Simulation summary

Compound & Symmetry & Case & Method & Work function [eV] \\
\hline
LiAg & P63/mmc, #194 & (10-10) slab, 7.6 Å thick layer & GGA-PBEsol & 3.44 \\